With r2SCAN+U, we obtain for CuNi2O3 (C2/c, monoclinic) a site magnetic moment (max.) of 1.64 μB and a μ_0M_s of 0.00 T.

Calculations on TiMo4Fe3 (R-3m, rhombohedral) with r2SCAN yield a site magnetic moment (max.) of 2.53 μB, a μ_0M_s of 0.56 T, a Fermi-level spin polarization magnitude of 26 % and a ferromagnetic stabilization energy relative to the lowest competing magnetic order of 28 meV per magnetic atom.